DFT results

[r²SCAN] O at the Σ7 (321)[-111] symmetric tilt grain boundary in fcc Ir, substituting on the most open Ir site, one solute atom per 0.83 nm² (remark: this method missed its lab check): segregation energy from substitutional solution in bulk iridium (negative when the solute is bound) = -1.12 eV